melt-quenched amorphous hafnium aluminum silicon oxide (Al/(Hf+Al+Si) = 0.34, Si/(Hf+Al+Si) = 0.27) / r2SCAN with HSE06's shift (remark: a learned potential made the glass) / calculated Tauc gap energy ET: 5.896 eV / refractive index n at λ = 633 nm: 1.794
melt-quenched amorphous Se-Sb-Ge (25 at.% Sb and 19 at.% Ge, balance Se) / r2SCAN with HSE06's shift (remark: a learned potential made the glass; this method failed a lab check: Tauc gap, between like materials) / calculated Tauc gap energy ET: 1.227 eV
melt-quenched amorphous HZO (Zr:Hf = 64:36) / r2SCAN with HSE06's shift (remark: a learned potential made the glass) / calculated Tauc gap energy ET: 5.037 eV / refractive index n at λ = 633 nm: 2.157
melt-quenched amorphous tin tungsten germanium oxide (Sn₀.₇₇W₀.₁₄Ge₀.₀₉O₂.₁₄) / r2SCAN with HSE06's shift (remark: a learned potential made the glass) / calculated Tauc gap energy ET: 3.000 eV / refractive index n at λ = 633 nm: 2.025
melt-quenched amorphous SiMgBON (24.7 at.% Si, 8.2 at.% Mg, 6.3 at.% B, 48 at.% O and 12.8 at.% N) / r2SCAN with HSE06's shift (remark: a learned potential made the glass) / calculated Tauc gap energy ET: 5.701 eV / refractive index n at λ = 633 nm: 1.642
melt-quenched amorphous silicon zirconium magnesium oxide (Zr/(Si+Zr+Mg) = 0.16, Mg/(Si+Zr+Mg) = 0.09) / r2SCAN with HSE06's shift (remark: a learned potential made the glass) / calculated Tauc gap energy ET: 5.737 eV / refractive index n at λ = 633 nm: 1.583
melt-quenched amorphous niobium titanium zirconium oxide (Ti/(Nb+Ti+Zr) = 0.23, Zr/(Nb+Ti+Zr) = 0.15) / r2SCAN with HSE06's shift (remark: a learned potential made the glass) / calculated Tauc gap energy ET: 4.135 eV / refractive index n at λ = 633 nm: 2.225
melt-quenched amorphous Te-Si-Sb (13 at.% Si and 7 at.% Sb, balance Te) / r2SCAN with HSE06's shift (remark: a learned potential made the glass; this method failed a lab check: Tauc gap, between like materials) / calculated Tauc gap energy ET: 0.725 eV
melt-quenched amorphous Zr-Ti-Hf-O (cation ratio Zr:Ti:Hf = 51:39:10) / r2SCAN with HSE06's shift (remark: a learned potential made the glass) / calculated Tauc gap energy ET: 4.367 eV / refractive index n at λ = 633 nm: 2.255
melt-quenched amorphous aluminum titanium lanthanum oxide (Ti/(Al+Ti+La) = 0.35, La/(Al+Ti+La) = 0.3) / r2SCAN with HSE06's shift (remark: a learned potential made the glass) / calculated Tauc gap energy ET: 4.535 eV / refractive index n at λ = 633 nm: 2.012
melt-quenched amorphous S-Ge (48 at.% Ge, balance S) / r2SCAN with HSE06's shift (remark: a learned potential made the glass; this method failed a lab check: Tauc gap, between like materials) / calculated Tauc gap energy ET: 1.020 eV
amorphous Al80Hf20 oxynitride with 8% N / r2SCAN with HSE06's shift (remark: a learned potential made the glass) / calculated Tauc gap energy ET: 4.983 eV / refractive index n at λ = 633 nm: 1.829
amorphous Hf71Si29 oxide / r2SCAN with HSE06's shift (remark: a learned potential made the glass) / calculated Tauc gap energy ET: 5.800 eV / refractive index n at λ = 633 nm: 1.914
melt-quenched amorphous Te-Si-Se-As (27 at.% Si, 23 at.% Se and 19 at.% As, balance Te) / r2SCAN with HSE06's shift (remark: a learned potential made the glass; this method failed a lab check: Tauc gap, between like materials) / calculated Tauc gap energy ET: 1.270 eV
amorphous Al56Hf44 oxynitride with 5% N / r2SCAN with HSE06's shift (remark: a learned potential made the glass) / calculated Tauc gap energy ET: 4.933 eV / refractive index n at λ = 633 nm: 1.912
melt-quenched amorphous silicon zirconium boron oxide (Zr/(Si+Zr+B) = 0.16, B/(Si+Zr+B) = 0.1) / r2SCAN with HSE06's shift (remark: a learned potential made the glass) / calculated Tauc gap energy ET: 6.096 eV / refractive index n at λ = 633 nm: 1.562
amorphous Si52Na31Ti17 oxide / r2SCAN with HSE06's shift (remark: a learned potential made the glass) / calculated Tauc gap energy ET: 4.597 eV / refractive index n at λ = 633 nm: 1.597
melt-quenched amorphous HfSiON (25.4 at.% Hf, 9.9 at.% Si, 53.1 at.% O and 11.7 at.% N) / r2SCAN with HSE06's shift (remark: a learned potential made the glass) / calculated Tauc gap energy ET: 4.330 eV / refractive index n at λ = 633 nm: 2.038
melt-quenched amorphous silicon aluminum boron oxide (Al/(Si+Al+B) = 0.15, B/(Si+Al+B) = 0.14) / r2SCAN with HSE06's shift (remark: a learned potential made the glass) / calculated Tauc gap energy ET: 7.149 eV / refractive index n at λ = 633 nm: 1.466
melt-quenched amorphous Si-Te-O (cation ratio Si:Te = 74:26) / r2SCAN with HSE06's shift (remark: a learned potential made the glass) / calculated Tauc gap energy ET: 4.148 eV / refractive index n at λ = 633 nm: 1.652
melt-quenched amorphous zirconium hafnium aluminum tantalum oxide (Hf/(Zr+Hf+Al+Ta) = 0.24, Al/(Zr+Hf+Al+Ta) = 0.18, Ta/(Zr+Hf+Al+Ta) = 0.16) / r2SCAN with HSE06's shift (remark: a learned potential made the glass) / calculated Tauc gap energy ET: 5.003 eV / refractive index n at λ = 633 nm: 2.085
melt-quenched amorphous tantalum lanthanum oxide (La/(Ta+La) = 0.33) / r2SCAN with HSE06's shift (remark: a learned potential made the glass) / calculated Tauc gap energy ET: 4.916 eV / refractive index n at λ = 633 nm: 2.043
melt-quenched amorphous S-Si (37 at.% Si, balance S) / r2SCAN with HSE06's shift (remark: a learned potential made the glass; this method failed a lab check: Tauc gap, between like materials) / calculated Tauc gap energy ET: 3.178 eV
amorphous Ti69Nb17Ge14 oxide / r2SCAN with HSE06's shift (remark: a learned potential made the glass) / calculated Tauc gap energy ET: 4.077 eV / refractive index n at λ = 633 nm: 2.274
amorphous Al65Si35 oxynitride with 43% N / r2SCAN with HSE06's shift (remark: a learned potential made the glass) / calculated Tauc gap energy ET: 4.909 eV / refractive index n at λ = 633 nm: 1.828
melt-quenched amorphous Se-Ge-In (37 at.% Ge and 13 at.% In, balance Se) / r2SCAN with HSE06's shift (remark: a learned potential made the glass; this method failed a lab check: Tauc gap, between like materials) / calculated Tauc gap energy ET: 0.521 eV
melt-quenched amorphous Ge-Te-Si-Se (29 at.% Te, 25 at.% Si and 8 at.% Se, balance Ge) / r2SCAN with HSE06's shift (remark: a learned potential made the glass; this method failed a lab check: Tauc gap, between like materials) / calculated Tauc gap energy ET: 0.723 eV